Simulation summary

We ran DFT (r2SCAN) on the (0001) surface of hexagonal Y$_{4}$GaN$_{3}$ (P6$_{3}$/mmc) and found that its surface energy σ is 1.64 J m⁻².
When orthorhombic PbZrO$_{3}$(100) on an orthorhombic Ag$_{2}$SeO$_{4}$(011) substrate is calculated with r²SCAN+rVV10, the ideal work of separation is 0.902 J m⁻², the shortest film–substrate distance is 2.09 Å and the dipole potential step across the interface is -1.01 eV.
When P6222 NbGe2(10-10) on P-3m1 AgScSe2(10-10) is calculated with r²SCAN+rVV10 (remark: this method failed a lab check: work of separation), the ideal work of separation is 1.40 J m⁻².
We ran r²SCAN+rVV10 on BiOCl on SbI3 and found that its areal binding energy is 10.1 meV Å⁻², its vdW gap width is 3.52 Å and its interlayer dipole step is -0.00476 eV.
We ran r²SCAN+rVV10 with HSE06 band edges on a film of body-centered tetragonal In(101) on olivine-type BeAl$_{2}$O$_{4}$(100) (remark: this method failed a lab check: a barrier's change between two metals on one substrate) and found that its electron injection barrier is 4.50 eV and its hole injection barrier is 3.90 eV.
When anti-ThCr2Si2-type La$_{2}$BiO$_{2}$(103) on a cubic SnTe(110) substrate is calculated with r²SCAN+rVV10 (remark: this method failed a lab check: work of separation), the ideal work of separation is 0.744 J m⁻².
We ran r²SCAN+rVV10 with HSE06 band edges on ML MoTe$_{2}$ on an As(0001) electrode (remark: this method failed a lab check: a barrier's change between two contacts, against spectra) and found that its electron injection barrier is 0.460 eV and its hole injection barrier is 0.916 eV.
When antiperovskite Ti$_{3}$AlN(100) on a fcc Cu(111) substrate, coincidence cell 4 is calculated with r²SCAN+rVV10, the ideal work of separation is 3.22 J m⁻², the shortest film–substrate distance is 2.38 Å and the contact potential V$_{c}$ is -0.707 eV.